the first intermediate in the aqueous cleavage of the Ge-Ge bond of Ge(GeH3)(OH)2-GeH3 (a cluster model of germanium) by F⁻ (4 further explicit waters, etchant at 1 mol/L, associative path; at this point: adduct) was studied in ωB97M-V/SMD//B3LYP-D4, where its Wiberg bond order between the central Ge and the leaving Ge equals 0.93, its intrinsic atomic orbital (IAO) charge on the Ge center equals 0.95 e, its leaving-germanium IAO charge equals 0.23 e and its WBI of the newly formed Ge–F bond equals 0.25.
oxygen atom transfer between Ir(CH₂CHCH₂)(CO)₂ and N₂O to give IrO(CH₂CHCH₂)(CO)₂ and N₂ in the gas phase was studied in ωB97X-D3(BJ), where its entropy of the singlet transition state for step 1 of 2 relative to the separated reactants at 298 K and 1 bar equals -126.2 J/(mol K) and its ΔZPVE (TS minus isolated reactants, singlet PES, step 1 of 2) equals -7.6 kJ mol⁻¹.
As on Si's site next to Sc on Si's site in 4H-SiC (P63mc) (4H polytype, charge +1, spin 1/2, on the hexagonal site of Si and the quasi-cubic site of Si, about Cs symmetry, nucleus: Sc with 5 C at 2.09 to 2.89 Å, part of the defect, 2.16 Å from the atom with the most spin) was studied in PBEsol on HSE06 geometries, where its net unpaired spin inside the atomic Voronoi polyhedron equals 0.086 electrons.
Within GGA-PBEsol, Zn_3 cluster adsorbed on bare tetragonal W₂N(001) adopting the β-Mo₂N structure (unreacted with the surface) (remark: the same calculation in r2SCAN+rVV10 missed its lab check; the surface is metastable, as it has a lower form) is found to have an energy difference between heaped or upright and flat-lying structures (former minus latter) of 1.70 eV.
Within r²SCAN, the hydrogen–aluminum complex (Hᵢ–Al(La)) in A-lanthanum(III) oxide (charge -1, atom: Al with 4 O at 1.78 to 1.82 Å, part of the defect) is found to have a net Bader charge on Al in the ground state of 2.45 e.
Antimony diffusion by exchange with a vacancy in niobium subnitride (No. 162) (on the Nb sublattice, in a pair with one Nb vacancy) was studied in optB86b-vdW on r2SCAN geometries (remark: the same calculation in r2SCAN missed its lab check), where its activation energy for diffusion with a frozen-in vacancy concentration equals 2.55 eV.
Within r2SCAN with half a core hole, an O atom (neighbours Ga at 1.87 Å (which has 4 O), Ga at 1.89 Å (4 O), Zn at 2.08 Å (4 O), Zn at 2.10 Å (4 O)) in a-Ga-Zn-O (cation ratio Ga:Zn = 1:2) (melt-quench model no. 7, without defects, 1 eV smearing, energy calibration from the experimental ZnO peak position) (remark: such values missed their lab check; a learned potential made the glass) is found to have an O K-edge XANES onset energy at σ = 0.25 Mb of 533.10 eV, a centre of gravity of the oxygen K-edge X-ray absorption spectrum over 528–548 eV of 539.19 eV, a position of the 1st of 4 absorption peaks at the O K edge of 537.0 eV, an energy of the 2nd of 4 peaks in the O K-edge XANES of 539.0 eV, an O K-edge absorption peak energy (3rd of 4 peaks) of 544.8 eV and an O K-edge XAS peak position (4th of 4 peaks) of 547.0 eV.
the Pt(111)/Pca2_1-Hf₀.₅Zr₀.₅O₂(111)/Pt(111) junction in short circuit (6 cation planes thick, ordered alloy, fcc Pt strained to fit the film, abrupt single-domain model, polarization counted from cubic fluorite, with Y in place of all the outermost cations and 1/2 O removed for each outermost cation at its top interface, polarized toward the top interface, at the interface that the polarization points away from) was studied in r2SCAN+rVV10 (remark: not checked against measurements; an electrode reconstructed), where its areal density of Zr(film)–Pt(electrode) contacts equals 8.8 per nm², its minimum d(Zr–Pt) across the interface (film Zr, electrode Pt) equals 3.15 angstrom and its interatomic distance averaged over Zr(film)···Pt(electrode) contacts equals 3.37 angstrom.
the splitting of C₂H₅* into CH₃* and CH₂* on the NiAl(100) surface with aluminum as the outermost layer was studied in harmonic transition-state theory on optB88-vdW//rev-vdW-DF2 (remark: the same calculation in rev-vdW-DF2 missed its lab check on barriers), where its log10 kf(200 °C) in s⁻¹ equals -4.5, its log10 kf(300 °C) in s⁻¹ equals -1.4, its log10 kf(400 °C) in s⁻¹ equals 0.7 and its log10(k_rev/s⁻¹) at 300 °C, per site at unit coverages equals -8.3.
The reaction N-SiH2(NHtBu)* + NH2 → N-SiH(NHtBu)* + NH3 (hydrogen abstraction by a radical; following N-H* + SiH2(NHtBu)2 → N-SiH2(NHtBu)* + tBuNH2; the grafted Si is bonded to one NH of the surface) on NH₂/NH-terminated β-Si₃N₄(0001) (6.0 and 6.0 nm⁻², respectively) (A_cell = 1.50 nm²) was studied in transition-state theory on HSE06-D3(BJ)//r2SCAN+rVV10 with a ωB97M-V cluster correction (remark: not checked against measurements), where its log10 of the reaction rate per free site (s⁻¹) from the gas phase at 1 Torr and 100 °C equals 2.8, its log10 of the reaction rate per free site (s⁻¹) from the gas phase at 1 Torr and 200 °C equals 2.9, its log10 of the reaction rate per free site (s⁻¹) from the gas phase at 1 Torr and 300 °C equals 2.9, its log10 of the reaction rate per free site (s⁻¹) from the gas phase at 1 Torr and 400 °C equals 3.0, its lg(k/s⁻¹) for passage over the barrier from the adsorbed state at 100 °C equals 9.5 and its lg(k/s⁻¹) for passage over the barrier from the adsorbed state at 200 °C equals 10.0.
a V_O defect in the vicinity of the interface between HfO₂/SiO₂ and Si₀.₇₅Ge₀.₂₅(001) coherently strained to Si (2.6 Å into the amorphous SiO2 from interface 1, the upper (001) face of Si0.75Ge0.25 against SiO2, total charge 0, reaction: among the atoms of Si-Si + H2O, a step that breaks Si-H and O-H and forms Si-H and O-H) was studied in r²SCAN (remark: one path at one site in one model; not checked against measurements), where its reaction energy, ΔE equals 0.01 eV.
Pd at the Ru(0001)/TiN(111) coincidence interface with N-terminated TiN (substituting for Ru 0.8 Å from the interface plane, one solute atom per 1.01 nm², matched at 16:13 surface cells, rotated by 13.9°, TiN strained by 0.3% and 0.3%) was studied in r²SCAN (remark: not checked against measurements; an idealized interface, with no sites tried inside the TiN), where its ΔE_seg (bulk Ru substitutional reference, negative = exothermic segregation) equals -0.36 eV.
Antimony diffusion by exchange with a vacancy in titanium disilicide (No. 63) (on the Si site, paired with a V_Si, axes a < c < b) was studied in r²SCAN (remark: not checked against measurements), where its binding energy of the solute–vacancy pair (positive values mean binding) equals 0.77 eV.
the gas-phase protolysis WH2Cp2 + HBr → WHCp2Br + H2 was studied in ωB97X-D3(BJ), where its W-Br bond length in the first product (bond formed by the reaction) equals 2.60 angstrom, its Mayer bond order of the new W-Br bond in the first product equals 0.78, its charge on W in the first product from Hirshfeld population analysis equals 0.25 e, its length of the new H-H bond in the second product equals 0.76 angstrom and its H–H Mayer bond order (newly formed bond, second product) equals 1.00.
Within r2SCAN+rVV10//rev-vdW-DF2, CH on Al/Co-terminated CoAl(110) with 14.3 preadsorbed Al atoms/nm² (slab cell with a surface area of 0.91 nm²) (remark: the same calculation in rev-vdW-DF2 missed its lab check on clean surfaces; the surface itself rearranges; the slab's lower magnetic state isn't used) is found to have an energy of formation from CH₄(g) and H₂(g) of 0.92 eV and a ΔΔE_ads vs. clean surface (positive = weaker binding) of 0.02 eV.
the reaction Ir(CH2CHCH2)3(g) + 21/2 chd(g) → Ir(s) + 21/2 C6H6(g) + 9 CH4(g) (chd: 1,3-cyclohexadiene) was studied in CCSD(T) with measured sublimation enthalpies, where its ΔH_298K for the reaction equals -11.75 eV.
Within r2SCAN+rVV10, a single Re adatom on W(100) (remark: this method missed its lab check on metal adatoms; the program warned about an electronic state; the slab's magnetism may be an artefact) is found to have an atomic adsorption energy with respect to the isolated atom (negative means binding) of -7.667 eV.
Within LAK on r2SCAN geometries, an O atom (bonded to 2 In and 1 Zn; to 3 In and 1 Zn without the defect; 3.34 Å from the defect) at interstitial H (charge -1; as a hydroxyl; nearest metals Zn at 2.4 Å, In at 2.6 Å, In at 2.7 Å, Zn at 2.8 Å and In at 2.9 Å) in a-In-Zn-O (cation ratio In:Zn = 2:1) (remark: such values missed their lab check; a learned potential made the glass; it may ionize in a larger cell; metals trap two of the electrons, and in HSE06 such forms are almost never as stable as charge +1; includes a lasting rearrangement of the glass) is found to have a ¹⁷O C_Q of 3.00 MHz.
CH₃CH(CH₃)OH* → CH₃C(CH₃)OH* + H* on Rh(111) with 2.5 Me-amd per nm² (1.57 nm² cell, Me-amd: N,N'-dimethylacetamidinate) was studied in r2SCAN+rVV10//rev-vdW-DF2 (remark: the same calculation in rev-vdW-DF2 missed its lab check on clean surfaces' barriers; the slab's lower magnetic state isn't used), where its barrier height from the adsorbed reactant to the transition state equals 0.97 eV.
Within harmonic transition-state theory on rev-vdW-DF2, Al(acac)(CH₃)₂* → Al(CH₃)₂* + acac* on Ni(111) (acac: acetylacetonate) (remark: this method missed its lab check on barriers; a pose with a barely broken bond is lower; DFT didn't follow the whole path) is found to have a log10 kf(200 °C) in s⁻¹ of 5.6, a log10 kf(300 °C) in s⁻¹ of 7.0 and a log10 kf(400 °C) in s⁻¹ of 8.0.
Within TASK on r2SCAN geometries, cubic ZnS (F-43m) doped with Ga on 3.12% of the Zn sites (8.0×10²⁰ cm⁻³) (neutral dopants arranged periodically, fixed undoped r2SCAN cell, without spin-orbit interaction) (remark: not checked against measurements) is found to have a mag. moment/dopant of 1 μB, a μ(Ga) of 0.39 μB and a magnetic moment on the atoms neighboring Ga of 0.34 μB.
Within PW6B95-D3(BJ)//ωB97X-D3(BJ), Nb(N(CH₃)₂)5 + N₂H₄ → Nb(N(CH₃)₂)4(NH₂NH) + HN(CH₃)₂ (gas phase) (remark: the same calculation in ωB97M-V missed its lab check on activation energies) is found to have an enthalpy of activation at 298 K (singlet pathway, from separated reactants) of 30.2 kJ mol⁻¹.
Within r²SCAN, Ge at the Mo(110)/β-Si₃N₄(0001) coincidence interface (substituting for Mo 3.2 Å from the interface plane, one solute atom per 1.05 nm², matched at 15:2 surface cells, rotated by 19.5°, Si₃N₄ strained by 3.6% and 1.5%) (remark: not checked against measurements; an idealized interface, with no sites tried inside the Si3N4) is found to have a ΔE_seg (bulk Mo substitutional reference, negative = exothermic segregation) of -0.05 eV.
One impact of a neutral 50 eV Ar atom on reconstructed amorphous SiO₂ with F (impinging along the normal, aimed 0.1 Å from the highest Si, with the line 0.89 Å from an F atom 0.8 Å over the top and 0.10 Å from an Si atom 0.4 Å under the top, surface at 0 K) was studied in r²SCAN (remark: not checked against measurements; one trajectory, not a mean; a learned potential made the glass), where its reaction energy for initial slab + free projectile → relaxed slab + outgoing species at rest equals 6.25 eV.